## NiIr3 [Imm2]
r2SCAN results
L* value: 86
CIE a*: 1
b* value: 1
C*: 1

## Al3 Cr1 Ge2 Zr3 [P$\bar{6}$2m, hexagonal]
r2SCAN results
electron occupation of the 4d subshell per zirconium atom: 3.1
DOS-weighted average of E − E$_F$ over occupied Zr 4d states: -2.49 eV
electron occupation of the 3d subshell per chromium atom: 5.2
DOS-weighted average of E − E$_F$ over occupied Cr 3d states: -2.01 eV
electron occupation of the 3p subshell per aluminum atom: 2.2
DOS-weighted average of E − E$_F$ over occupied Al 3p states: -3.86 eV

## Rh2 Zn1 Zr1 [Fm$\bar{3}$m, cubic]
r2SCAN results
imaginary part of the interband dielectric function at 0.5 eV: 50
imaginary part of the interband dielectric function at 0.75 eV: 54
imaginary part of the interband dielectric function at 1 eV: 51
imaginary part of the interband dielectric function at 1.25 eV: 41
imaginary part of the interband dielectric function at 1.5 eV: 31
imaginary part of the interband dielectric function at 2 eV: 12

## Co1 Sn1 Zr1 [P$\bar{6}$2m, hexagonal]
r2SCAN results
B$_0$: 141 GPa

## Al3 La12 Mg1 [P4/mmm, tetragonal]
r2SCAN results
G: 20.0 GPa
Young's modulus: 50.6 GPa
Poisson's ratio: 0.26
D$_{calc}$: 5.80 g/cm3
hydrostatic bulk modulus: 35.7 GPa
universal elastic anisotropy index: 0.23

## Y6Mg23Si [Fm-3m]
r2SCAN results
Bader volume averaged over Y sites: 21.2 Å^3
Bader volume averaged over Mg sites: 24.6 Å^3
Bader volume averaged over Si sites: 37.2 Å^3

## Ga1 Ir1 Mn1 Zn1 [F$\bar{4}$3m, cubic]
r2SCAN results
imaginary part of the interband dielectric function at 3 eV: 8.1
imaginary part of the interband dielectric function at 5 eV: 7.9

## Ba2CeO4 [I4/mmm]
r²SCAN + spin-orbit coupling results
magnitude of the valence-band spin splitting: 0.00 meV
valence-band spin-splitting constant: 0.00 eV Å
conduction-band spin splitting: 0.00 meV
spin-splitting parameter α of the conduction band: 0.00 eV Å